Compound & Symmetry & Case & Method & Principal ¹³C hyperfine value (smallest in size) [MHz] & Principal ¹³C hyperfine value (middle in size) [MHz] & Principal ¹³C hyperfine value (largest in size) [MHz] & Core-polarization part of the isotropic ¹³C hyperfine coupling [MHz] \\
\hline
4H-SiC & P63mc & Cl on C's site next to P on Si's site, 4H polytype, charge -1, spin 1/2, on the hexagonal site of C and the quasi-cubic site of Si, about C1 symmetry, nucleus: C with 4 Si at 1.83 to 1.89 Å, 1.83 Å from the atom with the most spin & HSE06 & 24.5 & 24.9 & 32.3 & -1.04 \\
diamond (carbon) & - & Be–Al defect pair (BeC–AlC), charge +1, spin 1, about C3v symmetry, nucleus: C with 4 C at 1.53 to 1.55 Å, 2.42 Å from the atom with the most spin, mean of 3 alike & HSE06 & 4.60 & 4.71 & 10.9 & -2.14 \\